- CoCl₂ (10-14), reaction Co(hfac)* + Cl* + Hhfac(g) → Co(hfac)2* + HCl(g) at a top Co atom (originally bonded to 5 Cl), 1.49 nm² slab cell: r2SCAN+rVV10 (remark: not checked against measurements; crowded by its periodic images) reaction energy of the ligand's uptake -0.01 eV
- HfF₄(100) surface with one added formula unit of HfF₄, reaction Hf(NH3)* + NH3(g) → Hf(NH3)2* at the added Hf atom (originally bonded to 6 F), 1.52 nm² slab cell: HSE06-D3(BJ)//r2SCAN+rVV10 (remark: not checked against measurements) reaction energy of the ligand's uptake -1.51 eV
- fluorinated m-HfO₂(-111) with 18.3 F/nm², reaction Hf* + F* + Hacnac(g) → Hf(acnac)* + HF(g) (acnac = 4-iminopent-2-en-2-olate) at a top Hf atom (originally bonded to already come out onto the surface, 6.3 Å from its site, and has 6 F), with surface reconstruction, 1.31 nm² surface cell: RPBE//r2SCAN+rVV10 (remark: not checked against measurements; the surface has many rebuilt forms, and lower ones may exist; the surface is metastable, as it has a lower form) reaction energy of the ligand's uptake 0.92 eV
- fluorinated wurtzite ZnO(10-10) with 11.9 F/nm², reaction Zn* + F* + Hhfac(g) → Zn(hfac)* + HF(g) at a top Zn atom (originally bonded to 4 F and 1 O), 1.34 nm² slab cell: HSE06-D3(BJ)//r2SCAN+rVV10 (remark: not checked against measurements; the surface is metastable, as it has a lower form) reaction energy of the ligand's uptake -0.12 eV
- fluorinated (111)-oriented slab of bixbyite In₂O₃ with 3.4 × 10¹⁴ fluorine atoms per cm², reaction In* + NH3(g) → In(NH3)* at a top In atom (originally bonded to 3 O and 3 F), 1.78 nm² slab cell: ωB97M-V//r2SCAN+rVV10 (remark: not checked against measurements; a state may be metastable) reaction energy of the ligand's uptake -0.85 eV
- LaF₃ (0001), reaction La(acac)2* + F* + Sn(acac)2(g) → La(acac)3* + SnF(acac)(g) at a top La atom (originally bonded to 9 F), 1.33 nm² slab cell: HSE06-D3(BJ)//r2SCAN+rVV10 (remark: not checked against measurements; a state may be metastable) reaction energy of the ligand's uptake 0.27 eV
- fluorinated α-phase Al₂O₃(0001) with 15.3 F per square nanometre, reaction Al(Me2amd)2* + F* + H(Me2amd)(g) → Al(Me2amd)3* + HF(g) (Me2amd = N,N'-dimethylacetamidinate) at a top Al atom (originally bonded to 3 O and 3 F), 1.37 nm² slab cell: RPBE//r2SCAN+rVV10 (remark: not checked against measurements; a state may be metastable) reaction energy of the ligand's uptake 1.74 eV
- α-AlF3(01-12) with one added AlF3 unit, reaction Al* + NH3(g) → Al(NH3)* at the added Al atom (originally bonded to 5 F), 1.92 nm² cell: ωB97M-V//r2SCAN+rVV10 (remark: not checked against measurements; a state may be metastable) reaction energy of the ligand's uptake -1.09 eV
- clean rutile SnO₂(110) surface, reaction Sn(OCH3)3* + CH3OH(g) → Sn(OCH3)4* + H* (on O) at a top Sn atom (originally bonded to 5 O), 1.29 nm² slab cell: r2SCAN+rVV10 (remark: not checked against measurements; a state may be metastable; sensitive to the slab's thickness) reaction energy of the ligand's uptake -0.97 eV
- YF₃ (010), reaction Y(Me2amd)* + F* + H(Me2amd)(g) → Y(Me2amd)2* + HF(g) (Me2amd = N,N'-dimethylacetamidinate) at a top Y atom (originally bonded to 8 F), 1.66 nm² slab cell: r2SCAN+rVV10 (remark: not checked against measurements; a state may be metastable) reaction energy of the ligand's uptake 0.81 eV
- fluorinated monoclinic ZrO2(-111), with 18.0 F per nm², reaction Zr* + F* + SiBr4(g) → ZrBr* + SiFBr3(g) at a top Zr atom (originally bonded to already come out onto the surface, 6.4 Å from its site, and has 6 F), in a rebuilt form of the surface, 1.33 nm² cell: HSE06-D3(BJ)//r2SCAN+rVV10 (remark: not checked against measurements; a state may be metastable; the surface has many rebuilt forms, and lower ones may exist; the surface is metastable, as it has a lower form) reaction energy of the ligand's uptake -0.30 eV
- GaN(0001), with three F for every four top Ga atoms, reaction Ga(CH3)* + F* + CH4(g) → Ga(CH3)2* + HF(g) at a top Ga atom (originally bonded to 3 N and 3 F), 1.40 nm² slab cell: r2SCAN+rVV10 (remark: not checked against measurements; a state may be metastable; the polar slab has an unscreened field) reaction energy of the ligand's uptake 3.51 eV
- bare NiO(100), reaction Ni(hfac)* + Hhfac(g) → Ni(hfac)2* + H* (on O) at a top Ni atom (originally bonded to 5 O), 1.38 nm² cell: HSE06-D3(BJ)//r2SCAN+rVV10 (remark: not checked against measurements; crowded by its periodic images) reaction energy of the ligand's uptake -1.09 eV
- MgCl₂ (10-14), reaction Mg* + CO(g) → Mg(CO)* at a top Mg atom (originally bonded to 5 Cl), 1.56 nm² slab cell: RPBE//r2SCAN+rVV10 (remark: not checked against measurements) reaction energy of the ligand's uptake -0.13 eV
- fluorinated m-HfO₂(-111) with 18.3 F/nm², reaction Hf(OCH3)2* + F* + CH3OH(g) → Hf(OCH3)3* + HF(g) at a top Hf atom (originally bonded to already come out onto the surface, 6.3 Å from its site, and has 6 F), with surface reconstruction, 1.31 nm² surface cell: rev-vdW-DF2//r2SCAN+rVV10 (remark: not checked against measurements; includes a rearrangement of the surface; the surface has many rebuilt forms, and lower ones may exist; the surface is metastable, as it has a lower form) reaction energy of the ligand's uptake 0.18 eV
- amorphous-state AlOF, reaction Al(Me2amd)* + F* + H(Me2amd)(g) → Al(Me2amd)2* + HF(g) (Me2amd = N,N'-dimethylacetamidinate) at a top Al atom (originally bonded to 4 F and 2 O), with surface reconstruction, 1.39 nm² surface cell: HSE06-D3(BJ)//r2SCAN+rVV10 (remark: not checked against measurements; a state may be metastable; one site of one small amorphous model) reaction energy of the ligand's uptake 1.38 eV
- β-ZrF4(-111), reaction ZrCl2* + F* + SiCl4(g) → ZrCl3* + SiFCl3(g) at a top Zr atom (originally bonded to 6 F), 1.80 nm² cell: HSE06-D3(BJ)//r2SCAN+rVV10 (remark: not checked against measurements; a state may be metastable) reaction energy of the ligand's uptake -0.08 eV
- fluorinated bixbyite Y2O3(111), with 3.1 F per nm², reaction Y* + F* + Al(CH3)3(g) → Y(CH3)* + AlF(CH3)2(g) at a top Y atom (originally bonded to 3 O and 3 F), 1.94 nm² cell: rev-vdW-DF2//r2SCAN+rVV10 (remark: not checked against measurements) reaction energy of the ligand's uptake 0.88 eV
- adsorbate-free β-Ga₂O₃(010), reaction Ga(Me2amd)2* + H(Me2amd)(g) → Ga(Me2amd)3* + H* (on O) (Me2amd = N,N'-dimethylacetamidinate) at a top Ga atom (originally bonded to 3 O), 1.37 nm² slab cell: HSE06-D3(BJ)//r2SCAN+rVV10 (remark: not checked against measurements; a state may be metastable; crowded by its periodic images; the surface is metastable, as it has a lower form) reaction energy of the ligand's uptake -1.37 eV
- GaF₃(01-12) (5-fold-coordinated site), reaction Ga(NH3)* + NH3(g) → Ga(NH3)2* at a top Ga atom (originally bonded to 5 F), 2.01 nm² slab cell: rev-vdW-DF2//r2SCAN+rVV10 (remark: not checked against measurements; a state may be metastable) reaction energy of the ligand's uptake -0.31 eV
- ZnF₂ (110), reaction Zn(OCH3)* + F* + Si(CH3)3(OCH3)(g) → Zn(OCH3)2* + SiF(CH3)3(g) at a top Zn atom (originally bonded to 5 F), 1.65 nm² slab cell: ωB97M-V//r2SCAN+rVV10 (remark: not checked against measurements) reaction energy of the ligand's uptake -0.39 eV
- SrF₂ (111), reaction Sr* + F* + Al(CH3)3(g) → Sr(CH3)* + AlF(CH3)2(g) at a top Sr atom (originally bonded to 7 F), 1.29 nm² slab cell: rev-vdW-DF2//r2SCAN+rVV10 (remark: not checked against measurements) reaction energy of the ligand's uptake 1.05 eV
- NiCl₂(10-14) surface with one added formula unit of NiCl₂, reaction Ni* + CO(g) → Ni(CO)* at the added Ni atom (originally bonded to 4 Cl), 1.44 nm² slab cell: RPBE//r2SCAN+rVV10 (remark: not checked against measurements; another spin state is close in energy; its electronic state is in doubt) reaction energy of the ligand's uptake -0.70 eV
- bare rutile TiO2(110), reaction Ti* + HCOOH(g) → Ti(HCOO)* + H* (on O) at a top Ti atom (originally bonded to 5 O), 1.15 nm² cell: ωB97M-V//r2SCAN+rVV10 (remark: not checked against measurements; sensitive to the slab's thickness) reaction energy of the ligand's uptake -2.24 eV
- InF₃ (01-12), reaction In(NMe2)2* + F* + HNMe2(g) → In(NMe2)3* + HF(g) at a top In atom (originally bonded to 6 F), 1.17 nm² slab cell: RPBE//r2SCAN+rVV10 (remark: not checked against measurements; a state may be metastable) reaction energy of the ligand's uptake 0.92 eV